DFT results

With r2SCAN+rVV10, we obtain for antipolar orthorhombic Pbca ZrO2 (-2% biaxial strain relative to the polar phase's (101) plane, lowest-energy orientation for this phase) a cell volume per cation of 33.00 Å3 and an average in-plane stress (positive = tensile, negative = compressive) of -6.9 GPa.